Calculated properties

MgO (magnesium oxide) (Fm-3m), (Na$_{Mg}$–Na$_{Mg}$) defect complex by HSE06 -> association energy for Fermi energy at the valence band edge (energy cost of separating the pair) 0.59 eV, association energy for Fermi energy at mid-gap (energy cost of separating the pair) -0.41 eV, association energy for Fermi energy at the conduction band edge (energy cost of separating the pair) -0.41 eV, association energy for neutral defects (energy cost of separating the pair) 0.59 eV
monoclinic hafnia, (N$_{i}$–Sn$_{Hf}$) defect complex by HSE06 (remark: Sn_Hf–N_i(+5) may not be converged; N_i can rearrange into a lower defect) -> association energy for Fermi level at the host's own trapped hole's level (energy cost of separating the pair) 0.67 eV
wurtzite ZnO (P63mc), Ag on Zn's site next to Ga on Zn's site by PBE0 -> association energy for Ag$_{Zn}^{×}$ + Ga$_{Zn}^{•}$ → (Ag$_{Zn}$-Ga$_{Zn}$)$^{•}$ (energy cost of separating the pair) 0.19 eV, association energy for Ag$_{Zn}$′ + Ga$_{Zn}^{•}$ → (Ag$_{Zn}$-Ga$_{Zn}$)$^{×}$ (energy cost of separating the pair) 0.56 eV
wurtzite GaN (P63mc), As on N's site next to a vacancy of Ga by HSE06 (remark: As_N–v_Ga can rearrange into a lower defect) -> association energy for As$_{N}^{×}$ + V$_{Ga}$′ → (As$_{N}$-V$_{Ga}$)′ (energy cost of separating the pair) 3.30 eV, association energy for As$_{N}^{×}$ + V$_{Ga}$′′ → (As$_{N}$-V$_{Ga}$)′′ (energy cost of separating the pair) 2.62 eV, association energy for As$_{N}^{×}$ + V$_{Ga}$′′′ → (As$_{N}$-V$_{Ga}$)′′′ (energy cost of separating the pair) 1.82 eV